Computed values

compound & case & method & remark & result \\
\hline
acid dissociation [Cu(C$_2$H$_8$N$_2$)(H$_2$O)]⁺ ⇌ [Cu(C$_2$H$_8$N$_2$)(OH)] + H⁺ in water & ligand, in any protonation state: ethylenediamine & ωB97M-V/SMD//B3LYP-D4 with no outer waters and a literature proton hydration energy & this method missed its lab check; the method's mean absolute error on like measurements is 4.1 log units & pKa at 25 °C 10.6; standard Gibbs energy of reaction at 25 °C 60.6 kJ/mol \\
F-doped silicon oxide (SiOF) with 7 at.% F (amorphous Si$_{36}$F$_8$O$_{68}$ model) & reaction Si-O + H2 → Si-H + H-O of one molecule with one Si-O bond, at one 1.62 Å bond picked for a low transition state, with the attacked Si bonded to 1 F and 3 O, and the leaving O to 2 Si at an angle of 122° to the bond, before the molecule comes & r2SCAN+rVV10 & the glass is a bond-switching model & Bader charge of the attacked Si 3.27 e; Bader charge of the leaving O -1.62 e \\
phosphorus ad-atom on a single freestanding sheet of 2H-phase MoTe$_2$ & - & rev-vdW-DF2 & such values missed their lab check & transition level above valence band (0/-1) 0.90 eV; transition level below conduction band (0/-1) 0.21 eV; transition level relative to the vacuum level (0/-1) -4.18 eV \\
Pca2₁ Hf$_{0.5}$Zr$_{0.5}$O$_2$ with 6.25% Ti on the cation sites & (001) film, 0% biaxial strain, Hf$_{15}$Zr$_{15}$Ti$_2$O$_{64}$ SQS cell, homogeneous polarization switching via Pbcm with O crossing the cation planes & r2SCAN+rVV10 & - & volume per cation site (at the transition state) 32.47 Å³; calculated band gap (at the transition state) 3.53 eV \\